{"compound": "(010) orthorhombic Ga3In2AsSb4 surface", "space_group": "Imm2, no. 44", "system": "film thickness 8.8 Å", "method": "DFT-r2SCAN", "γ_surf [J m-2]": 0.5}
{"compound": "Cs2PdAuO4", "space_group": "Amm2", "system": "(010) surface, 5.2 Å film", "method": "BLYP", "electronic density of states near the Fermi level (within about 0.2 eV) [states/eV per atom]": 0.745}